Computed values

SiH3(NEt2) adsorbed on Ru(0001), with a quarter layer of O in hcp hollows (2×2), non-dissociative adsorption, θ = 0.99 nm⁻² by r²SCAN+rVV10 (remark: at best metastable, as a reacted form is lower in r2SCAN+rVV10) -> net QTAIM charge of the adsorbate 0.16 e, adsorption-induced work function change -0.95 eV
SiH2 adsorbed on Mo(111) by rev-vdW-DF2 -> net atoms-in-molecules (AIM) charge of the adsorbate -0.64 e, work-function difference between the surface with and without the adsorbate, one adsorbate per 1.2 nm² 0.10 eV, highest-frequency harmonic mode of the adsorbate 1311 cm-1